compound; symmetry; system; method; result
wolframite indium orthotantalate; -; (001)-oriented surface, slab thickness = 10.3 Å; PBEsol; surface energy γ 1.42 J/m²
Sc3GaC; Pm-3m, no. 221; neutral vacancy on the gallium sublattice, 35-atom supercell; LDA; electronic DOS in a window of about ±0.4 eV centered on the Fermi energy 0.454 states/eV per atom